Computed values

Task: estimate the PBEsol result for Se substituting for Te (site 1 of 3) in a sheet of Ta2Te3 (1 in 18).
Answer: substitutional energy -0.7 eV

Task: estimate the r2SCAN result for a beryllium atom occupying a zinc lattice site in chalcopyrite zinc germanium arsenide (on 1 of 8 sublattice sites).
Answer: lattice parameter a 5.646 Å, c-axis lattice parameter 11.15 Å, mean dopant–neighbour distance over the 4 closest atoms 2.315 Å and volume change per atom -1.501 %

Q: What does r2SCAN give for a (110) film of CaY2Ru (about 10 Å thick (on the ordered crystal's own axes), with Mg for the outermost Ca)?
A: The near-Fermi-level density of states (DOS, window half-width ≈ 0.2 eV) is 0.798 states/eV per atom.

Q: What does WC give for tetragonal sodium tetrathiotantalate (Na3TaS4) (I-42m, no. 121)?
A: The theoretical smallest direct gap is 2.961 eV.

Task: estimate the vdW-DF3-opt2 result for tetragonal NiSr2H4 (I4/mmm, no. 139).
Answer: theoretical band gap E_g 0.5 eV

Task: estimate the BEEF-vdW result for the (11-20) surface of CoAg3Cu2 (P3m1) (8.2 Å film).
Answer: vacuum work function 4.4 eV

Q: What does r²SCAN+rVV10 give for a tellurium atom occupying an iodine lattice site in rhombohedral TcNa2I6 (R-3, no. 148) (on 1 of 24 sublattice sites)?
A: The near-Fermi-level density of states (DOS, window half-width ≈ 0.4 eV) is 0.729 states/eV per atom.

Q: What does HSE06 give for the (11-20) rhombohedral Y3La2 surface (R-3m, no. 166) (7.2 Å thick film)?
A: The near-Fermi-level density of states (DOS, window half-width ≈ 0.2 eV) is 1.227 states/eV per atom.